First-principles data

crystal & symmetry & functional & result \\
\hline
Ca3CS & Pm-3m & DFT (PBEsol) & ρ 2.392 g/cm^3; ⟨d$_{NN}$⟩ 2.626 Å; length of lattice vector a 4.850 Å; average distance from the S site to its 12 nearest neighbors 3.429 Å \\
cubic La$_{3}$Pb & Pm$\bar{3}$m, No. 221 & DFT (PBEsol) & bulk modulus 46 GPa \\